Computed values

Within r²SCAN, NiPdPtZn in I-4m2, No. 119 is found to have a nearest neighbours (Ni–Pd) of 2.63 Å, a nearest neighbours (Ni–Pt) of 2.63 Å and a nearest neighbours (Pd–Zn) of 2.63 Å.